Computed values

## S-for-Al substitution at the Σ5 (310)[001] symmetric tilt grain boundary in IrAl of CsCl type, one solute atom per 0.85 nm²
r2SCAN results
remark: not checked against measurements; the solute relaxes over 1 Å off that site
segregation energy from a substitutional site in bulk IrAl (negative if bound) (most stable site): -2.83 eV